Within r²SCAN, a neutral Sn vacancy in Pd2CuSn [P4/mmm] (32-atom cell, from the pure elements) is found to have a formation enthalpy of 1.59 eV.
Within r²SCAN, the (1 1 0) face of TiVFeCo [F-43m, No. 216] (8.2-Å-thick slab) (remark: doubtful) is found to have a WF of 4.27 eV.
Within PET-OMat-S (machine-learned potential), the (10-10) face of FeCo5 [P-3m1, No. 164] (13.6-Å-thick slab) (remark: doubtful: the cells may differ in a second way, such as a distortion that only some of them made, so their differences needn't come from the stated change) is found to have an E_surf of 2.13 J/m².
Within r2SCAN+D4, a neutral missing As atom in InAlAsSb [P-4m2, No. 115] (32-atom host supercell) is found to have a calculated energy separation between the highest filled and lowest empty states of 0.000 eV.
Within AM05, Ni5Cu6 [C2/m] is found to have a density of states N(E) averaged over approximately EF ± 0.4 eV of 1.219 states/eV per atom.
The (100) surface of Ca2Pd2Cu [Fdd2] (7.2 Å film) was studied in r²SCAN, where its calculated E_gap equals 0.00 eV.
A neutral interstitial O atom in Mg2Ru2P [C2/m, No. 12] (30-atom host supercell) was studied in GGA-PBEsol, where its density of states N(E) averaged over approximately EF ± 0.4 eV equals 0.414 states/eV per atom.
Within HSE, the (0 1 0) face of AuCu5 [Cmmm, No. 65] (11.0-Å-thick slab) is found to have a WF of 4.38 eV.
CoPtNiAl [Cm, No. 8] was studied in PBEsol+DMFT, where its largest paramagnetic-state d-shell local moment at long times equals 0.648 Bohr magnetons and its largest equal-time local magnetic moment of any d shell equals 1.522 Bohr magnetons.
The neutral N self-interstitial in Sc2InAl3N6 [P-3m1, No. 164] (48-atom host supercell) was studied in r²SCAN, where its net spin magnetization integrated over the cell equals 1 Bohr magnetons and its largest atomic spin magnetic moment equals 0.184 Bohr magnetons.
The (100) surface of Sc2CuGa2 [P4/mbm] (9.7 Å film) was studied in LDA, where its density of states N(E) averaged over approximately EF ± 0.2 eV equals 0.837 states/eV per atom.
A neutral missing Rh atom (next to 10 Pt and 2 Rh) in Rh3Pt5 [I4/mmm, No. 139] (32-atom host supercell) was studied in HSE, where its density of states N(E) averaged over approximately EF ± 0.4 eV equals 1.153 states/eV per atom.
Within LDA, the (11-20) face of MgSc4PdCu2 [R-3m, No. 166] (9.3-Å-thick slab) is found to have a density of states N(E) averaged over approximately EF ± 0.2 eV of 0.951 states/eV per atom.
Within GGA-PBEsol, the (1 0 0) face of Fe2NiGa [I4/mmm, No. 139] (5.2-Å-thick slab) is found to have a calculated E_gap of 0.00 eV.
Zr substituting for Hf in Mg2HfIn [P4/mmm] (1 in 8) was studied in HSE12s, where its density of states N(E) averaged over approximately EF ± 0.4 eV equals 0.379 states/eV per atom.
Within HSE, CaMgO4 [P2_1/c, No. 14] is found to have a calculated E_gap of 5.88 eV.
The (1 0 0) face of Cd3SnSe4 [I-42m, No. 121] (12.5-Å-thick slab) was studied in HISS, where its calculated minimum direct band gap equals 1.306 eV.
The (1 0 0) face of HfFe4Ge2 [P4_2/mnm, No. 136] (3.5-Å-thick slab) was studied in HSE12s, where its total magnetic moment per atom equals 1.73 Bohr magnetons per atom.
Within r²SCAN, Cd substituting for Mg in MgRhZn [I4mm] (1 in 9) is found to have a substitution energy E_sub of 0.47 eV.
Within HSEsol, a (10-11) film of Ti4Mo3 (about 11 Å thick ({433} on the underlying cubic axes)) is found to have a density of states N(E) averaged over approximately EF ± 0.2 eV of 0.938 states/eV per atom.
MgZn6Ga2 [Immm] was studied in r²SCAN, where its volume per atom equals 16.2 A^3/atom.
Within MACE-MPA-0 (machine-learned potential), P on the Se site in Sn3Ge4SeTe6 [R3m, No. 160] (substitution level 1/4) is found to have a substitution energy E_sub of 1.05 eV.
Within optPBE-vdW, the (010) surface of LaIrAl [Pnma] (8.5 Å film) is found to have a WF of 3.14 eV.
Within GGA-PBEsol, CrCo2Ge [Cmmm, No. 65] is found to have a density of states N(E) averaged over approximately EF ± 0.4 eV of 0.782 states/eV per atom, a spin polarisation in the vicinity of the Fermi level of 74.55 % and a largest atomic spin magnetic moment of 1.959 Bohr magnetons.